According to rev-vdW-DF2, In2PbF4 (space group I4/mmm) has a lattice parameter a of 4.137 Å, a unit cell dimension c of 15.91 Å, a density ρ of 6.252 g/cm³ and an average nearest-neighbor distance of 2.493 Å. According to MACE-MPA-0+D3(BJ) (machine-learned potential), C10H18Br2N4S2Sn (space group P-1) has an E_f of -0.25 eV atom⁻¹. At the hybrid DFT (HSE06) level, Ru2As2TeSe (space group P-1) shows a density ρ of 8.378 g/cm³, an average nearest-neighbor distance of 2.456 Å, a lattice parameter a of 6.185 Å, a unit-cell edge length b of 6.210 Å, a unit cell dimension c of 6.267 Å and an average distance from the Ru site to its first coordination shell of 2.529 Å. According to DFT (PBEsol), KMgCuSe2 (space group P2/c) has an effective mass of electrons of 0.34 m₀.